Simulation summary

When Al on In's site next to Zn on In's site in bixbyite In2O3 in Ia-3 (charge 0, spin 1/2, on the In site with 6 O at a mean 2.18 Å and the In site with 6 O at a mean 2.19 Å, about C1 symmetry, nucleus: In with 6 O at 2.11 to 2.28 Å, 4.69 Å from the atom with the most spin) is calculated with HSE06 (remark: a lower, rearranged state exists; the isotropic part lacks core polarization), the ¹¹⁵In hyperfine A-tensor eigenvalue with the smallest absolute value is -31.5 MHz, the ¹¹⁵In A-tensor principal component (middle in magnitude) is -38.1 MHz and the principal ¹¹⁵In hyperfine coupling constant of largest magnitude is -38.9 MHz.